Simulation summary

Ti2CaSr2O7 (I4mm), under biaxial strain of +2.25% in the (100) plane | revPBE | electron band mass: 0.63 m_0
SnGeS4 (P-3m1) | rVV10 | electron band mass: 0.40 m_0
TiSiO4 (Cmmm) | PBE+U | electron band mass: 0.88 m_0
ZnPbO2 (P4/nmm), under biaxial strain of +2% in the (001) plane | PBE+D3(BJ) | electron band mass: 0.21 m_0
PbZrSrBaO6 (Pmmm), in the BaSrZrTiO6 lattice | rVV10+U | electron band mass: 0.33 m_0
TiCu4S4 (I-42m), under biaxial strain of -4.5% in the (001) plane | PBEsol | electron band mass: 0.80 m_0
lithium metaborate (P2_1/c), -1.5% axial strain in the [001] direction | revPBE+D3 (remark: doubtful) | electron band mass: 0.64 m_0
MoSnLi2O6 (R3) | PBEsol (remark: doubtful) | electron band mass: 0.92 m_0
scandium aluminate (R32), under 8 GPa | PBEsol (remark: doubtful) | electron band mass: 1.80 m_0
selenium diiodide (P4_2/mnm) | r²SCAN+D3(BJ) | electron band mass: 0.50 m_0
CdYRbN2 (P222), under biaxial strain of +1.2% in the (100) plane | PBEsol (remark: doubtful: the gap is so narrow that the bands may be inverted) | electron band mass: 0.28 m_0
As2SiMoO8 (Pm) | WC | electron band mass: 1.70 m_0
Sn2SiGeO8 (Immm) | GLLB-SC | electron band mass: 0.28 m_0
boron phosphate (I222), +3% [100] uniaxial strain, lateral dimensions fixed | LDA | electron band mass: 0.63 m_0
ZrHfMg2O6 (P4/mmm) | PBEsol | electron band mass: 0.24 m_0
Pb2RbCsI6 (P4/mmm) | PBE | electron band mass: 0.16 m_0